Computed values

Calculations on Li7Mg6 (space group R-3m) with r2SCAN yield a volume of 20 Å³ per atom.
With the study of doping limits (r2SCAN+rVV10, against HSE06's band edges), we obtain for CuHg2AlS4 (space group I-42m, no. 121) a p-type doping limit above the valence-band top of 0.49 eV, a n-type doping limit below the conduction-band bottom of 0.23 eV and a higher doping limit of 0.49 eV.
With RPBE, we obtain for the (001) surface of Ba3Si2As4 (space group C2/c) an adsorption energy of H by RPBE of 0.40 eV.
With r2SCAN, we obtain for the (10-10) face of Nb3Mo3SnSi (space group R3, no. 146) a surface energy of 2.5 J/m².